Calculations on an O atom (neighbours Ga at 1.82 Å (which has 4 O), Ga at 1.83 Å (4 O); 3.11 Å from the defect) at an O vacancy (charge 0; the missing O was bonded to 2 In, 1 Ga and 1 Zn; nearest metals Ga at 2.0 Å, Zn at 2.5 Å, In at 2.6 Å, In at 2.9 Å and Zn at 3.3 Å) in amorphous InGaZnO4 of low density (4.75 g/cm³) (1 eV broadening, energy scale calibrated to ZnO's measured peak) with r²SCAN with a full core hole (remark: such values missed their lab check; a learned potential made the glass) yield a rising-edge energy at 0.25 Mb in the O K-edge absorption spectrum of 530.97 eV, an absorption-weighted mean photon energy ⟨E⟩ at the O K edge from 528 to 548 eV of 538.44 eV, an energy of the 1st of 2 peaks in the oxygen K-edge X-ray absorption spectrum of 535.5 eV and an O K-edge NEXAFS peak energy (2nd peak out of 2) of 541.6 eV.